Calculations on Ba_{Ce}[0] in barium cerium zinc sulfide BaCe₂ZnS₅ [I4/mcm, #140] (supercell size: 36 atoms) with GGA-PBEsol yield a total spin moment per cell of 6 μB and a largest single-site spin moment (m_max) of 0.809 μB.

With BEEF-vdW, we obtain for the (101̄0) facet of 2H-AlCuO₂ (slab thickness = 7.4 Å) a computed minimum direct energy gap of 2.252 eV.

With HSE, we obtain for the (110) facet of zirconium lead oxide ZrPbO₄ [I4₁md, #109] (slab thickness = 4.9 Å) a conduction band minimum below the vacuum level of 5.9 eV.

Calculations on Pb₂Y₁₂As₇Sb₇ [P1̄, #2] (near configuration) with GGA-PBEsol yield an electronic density of states near the Fermi level (within about 0.4 eV) of 0.302 states/eV per atom and a defect pairing energy (negative when pairing is favourable) of -0.132 eV.

Calculations on the (100) surface of Ca2Zn3 [Immm] (4.4 Å film) with r²SCAN yield a vacuum work function of 2.8 eV.

With PET-MAD-S 1.6 (machine-learned potential), we obtain for As_{Bi} in Bi₂OS₂ [Ibam, #72] (on 1 of 12 sublattice sites) a substitution energy E_sub of 0.4 eV.

With PET-OMAD-S (machine-learned potential), we obtain for Mg_{Sc} in Sc-Ni-Zn compound Sc₂Ni₃Zn [P6₃/mmc, #194] (on 1 of 12 sublattice sites) a substitution energy E_sub of 0.5 eV.

Calculations on the (112̄0) facet of GaTi₄GeN₂ [P6̄m2, #187] (slab thickness = 7.5 Å) with vdW-DF3-opt1 yield a vacuum work function of 3.7 eV.

With r2SCAN-L, we obtain for Vac_{C}[0] (next to 6 V) in niobium vanadium carbide NbVC [P3m1, #156] (36-atom supercell, referenced to the pure elements) (remark: doubtful: it includes the strain energy of another functional's geometry) an E_form of 3.1 eV.

Calculations on V_{Ag}[0] in Ag₂KSbSe₄ [I4̄2m, #121] (32-atom supercell, referenced to the pure elements) with r²SCAN yield an E_form of 0.4 eV.

Calculations on a neutral O vacancy in UO2 [Fm-3m] (24-atom cell) with GGA-PBEsol (remark: doubtful) yield an electronic density of states near the Fermi level (within about 0.4 eV) of 1.595 states/eV per atom and an electron spin polarization in an energy window around EF of 76.95 %.

With r²SCAN, we obtain for the (101) facet of Hf-Zr-Fe compound Hf₄ZrFe₅ [P4/mmm, #123] (slab thickness = 9.1 Å) an electronic density of states near the Fermi level (within about 0.2 eV) of 0.518 states/eV per atom.

With r²SCAN, we obtain for In_{Nb}[0] in indium tantalum niobium nitride In₂TaNbN₄ [P6̄m2, #187] (supercell size: 32 atoms) an electronic density of states near the Fermi level (within about 0.4 eV) of 0.197 states/eV per atom.

Calculations on Cl substituting for Te in CaYCuSTe2 [Cmcm] (1 in 12) with r²SCAN yield a length of lattice vector a of 4.118 Å, a b lattice parameter of 14.02 Å, a c of 10.42 Å, a mean distance between the dopant and the closest atom of 2.767 Å and a change in average atomic volume of -0.688 %.

With HSE12s, we obtain for a (100) film of HfVGa (about 9 Å thick (on the ordered crystal's own axes)) a computed E_gap of 0.0 eV.

With GGA-PBEsol, we obtain for As_{O} in cadmium oxide CdO [Fm3̄m, #225] (3.7% As doping) an electronic density of states near the Fermi level (within about 0.4 eV) of 0.130 states/eV per atom.

With rSCAN, we obtain for BaCaScTaO6 [F-43m] a volume of 13 A^3/atom.

With r²SCAN, we obtain for V_{Pb}[0] in zirconium lead oxide Zr₂PbO₂ [I4/mmm, #139] (supercell size: 25 atoms) an electronic density of states near the Fermi level (within about 0.4 eV) of 0.436 states/eV per atom.

Calculations on Au_{Al} in 413 MAX phase AlTi₄N₃ (16.7% Au doping) with HSE yield a computed energy of the lowest unoccupied state relative to the highest occupied state of 0.000 eV.

With GAM, we obtain for Zn₂HgCdTe₂Se₂ [Pm, #6] a volume of 32 A^3/atom.

Calculations on the (101) facet of vanadium tungsten silicide VW₄Si₃ [I4/mcm, #140] (slab thickness = 10.7 Å) with r²SCAN yield a surface energy σ of 2.6 J/m².

With r²SCAN, we obtain for Hᵢ[0] in calcium yttrium selenide Ca₆YSe₈ [Fm3̄m, #225] (supercell size: 30 atoms) an electronic density of states near the Fermi level (within about 0.4 eV) of 0.294 states/eV per atom.

Calculations on the Ta-Ti-Nb-Mo compound Ta₂TiNb₃Mo₁₀ [Amm2, #38] with MACE-MPA-0 (machine-learned potential) yield a transverse elastic wave velocity in the polycrystal of 2.767 km s⁻¹ and a Debye temperature derived from elastic moduli of 364.8 K.

Calculations on a (001) film of Sc-Hf-Ni compound ScHfNi (thickness t ≈ 8 Å (ordered-cell indices), Si substitution at the outermost Sc sites) with HSE yield a computed E_gap of 0.0 eV.

Calculations on the (101̄0) facet of nickel zinc germanide Ni₂Zn₂Ge [P3̄m1, #164] (slab thickness = 10.2 Å) with r²SCAN yield a ⟨dNN⟩ of 2.378 Å, a height difference between the highest and lowest nuclei in the film of 8.906 Å and a shortest interatomic distance d_min of 2.257 Å.

With WC, we obtain for the (010) facet of strontium lanthanum oxide SrLaO₄ [Cm, #8] (slab thickness = 10.1 Å) (remark: doubtful: it includes the strain energy of another functional's geometry) a surface energy σ of 0.7 J/m².

With GGA-PBEsol, we obtain for the (100) surface of LaRhGe [I41md] (8.7 Å film) an electronic density of states near the Fermi level (within about 0.2 eV) of 0.704 states/eV per atom.

Calculations on the (110) facet of InGeI₃ [Cmcm, #63] (slab thickness = 12.4 Å) with r²SCAN yield a VBM depth below vacuum of 5.8 eV.

With HSEsol, we obtain for V_{S}[0] (site 2 of 2) in Pb₇S₄Se₃ [C2/m, #12] (supercell size: 42 atoms) a computed largest eigenvalue gap in the neighborhood of the Fermi level of 0.459 eV and a computed energy of the lowest unoccupied state relative to the highest occupied state of 0.459 eV.

With r²SCAN, we obtain for Ta_{Ti} in Ti-Nb-Mn compound Ti₂NbMn₃ [P4/mmm, #123] (on 1 of 8 sublattice sites) (remark: doubtful) an electronic density of states near the Fermi level (within about 0.4 eV) of 0.660 states/eV per atom, an electron spin polarization in an energy window around EF of -44.75 %, a total spin moment per cell of 7.012 μB and a largest single-site spin moment (m_max) of 2.737 μB.

Calculations on Al substituting for Zn (site 4 of 4) in Zn4STe3 [Cm] (25% Al) with r²SCAN yield a length of lattice vector a of 13.61 Å, a b lattice parameter of 4.485 Å, a c of 7.201 Å, an average distance from the dopant site to its 4 nearest neighbors of 2.589 Å and a change in average atomic volume of 3.181 %.

Calculations on Ti₂Ba₂PN₃ [Imma, #74] with r²SCAN yield an average nearest-neighbor distance for phosphorus atoms of 2.364 Å.